Computed values

With HISS, we obtain for a vacancy of In next to a vacancy of O in InGaZnO4 (space group P2/m) (with its cations ordered, on the In site with 6 O neighbours at a mean 2.19 Å and the O site with 3 In + 1 Zn neighbours at a mean 2.12 Å, net spin 2 μB at charge +1 and 1 μB at charge 0) (remark: one charge is never the lowest (negative U); such values missed their lab check) an emission FWHM at 0 K for electron capture in charge state +1 of 0.53 eV.